Calculations on La5Sr3Li4O12 (space group Pm) with r²SCAN+rVV10 yield a net magnetic moment of 0.0 μB per atom. Calculations on CdMg2Se3 (space group Cc) with r²SCAN+rVV10 yield a net magnetic moment of 0.0 μB per atom. With r2SCAN meta-GGA, we obtain for the (101) surface of K2ZnGeO4 (space group Pca21) a surface energy of 0.7 J/m². With r2SCAN meta-GGA, we obtain for In4Rh2Zr5 (space group Pbam) a formation energy of -0.6 eV per atom. Calculations on ZrTe4 (space group P4/mcc) with r²SCAN+rVV10 yield a shear modulus of 25 GPa and a Young's modulus of 58 GPa. With r²SCAN+D4, we obtain for holmium tritelluride (HoTe3) (space group Cmcm) a bulk modulus of 44 GPa. Calculations on low-temperature monoclinic BaBiO3 (space group P21/c) with r2SCAN meta-GGA yield a calculated band gap of 0.3 eV. With scattering in proportion to the density of states in r²SCAN with spin-orbit coupling, we obtain for CaSrGe (space group Pnma) (temperature: 300, doping: 20) a Seebeck coefficient with 10²⁰ electrons per cm³ at 300 K, with scattering in proportion to the density of states of -20 μV/K and a Seebeck coefficient with 10²⁰ holes per cm³ at 300 K, with scattering in proportion to the density of states of 129 μV/K. Calculations on ordered AlSb0.5P0.5 (space group I-42d) with r²SCAN+rVV10 yield a surface energy of the lowest termination of (001) of 1.188 J/m². With r²SCAN+rVV10, we obtain for ThGeTe (space group I4/mmm) a volume of 27 Å³ per atom. With r2SCAN meta-GGA, we obtain for the (100) surface of YAg16Ga7B8S32 (space group I-4) (remark: perhaps lowered by a distortion) a surface energy of 0.7 J/m². Calculations on an As_Ca center in ZrCa4N4 (space group P-1) with the study of a defect in HSE06 (with r²SCAN's lattice and size correction) yield a defect's donor level by HSE06, below the conduction-band bottom of 0.73 eV, a defect's acceptor level by HSE06, above the valence-band top of 1.93 eV and a defect's deepest level by HSE06, from the nearer band edge of 0.84 eV. With r2SCAN meta-GGA, we obtain for Mo12CrSi23 (space group P1) a shear modulus of 155 GPa and a Young's modulus of 376 GPa. With HSE06 hybrid DFT, we obtain for TiHfPb2O6 (space group I4mm) a calculated band gap of 3.4 eV. Calculations on BiGd3O4Br4 (space group Amm2) with r2SCAN meta-GGA yield a shear modulus of 23 GPa and a Young's modulus of 54 GPa. Calculations on Sn2BeMgAs4 (space group I-4) with r2SCAN meta-GGA yield a bulk modulus of 60 GPa. With r2SCAN meta-GGA, we obtain for PrThCo4 (space group R3m) a formation energy of 0.0 eV per atom. Calculations on AlNiHo (space group P-62m) with r2SCAN meta-GGA yield a volume of 18 Å³ per atom. With G0W0@r²SCAN, we obtain for S12A7 (Sr12Al14O33) (space group I-4) (start: r²SCAN) a least direct gap by G0W0 from r2SCAN of 3.60 eV and an excess of the least direct gap over the band gap by G0W0 from r2SCAN of 0.00 eV. With r2SCAN meta-GGA, we obtain for the (131) face of CaSrSi3 (space group Cmcm) a surface energy of 0.6 J/m². Calculations on beta-strontium aluminate (space group P6_322) with r²SCAN+rVV10 yield a formation energy of -3.3 eV per atom. Experimentally, SrAl2O4 (α, P21) has a formation enthalpy of -2338.9 kJ/mol (298 K). With r2SCAN meta-GGA, we obtain for the (010) face of Rh3B (space group Pnma) a surface energy of 2.3 J/m². With r2SCAN meta-GGA, we obtain for TiTa2 (space group I4/mmm) a mean surface energy of the equilibrium shape of 2.30 J/m², a flatness of the equilibrium shape of 1.08, an elongation of the equilibrium shape of 1, a sphericity of the equilibrium shape of 0.97 and a formation energy of a 5 nm particle of 0.400 eV per atom. Calculations on the (111) face of L12 SnNi3 with RPBE yield an adsorption energy of H by RPBE of -0.71 eV, an adsorption energy of OH by RPBE of 0.18 eV and an adsorption energy of H less that of OH by RPBE of -0.89 eV.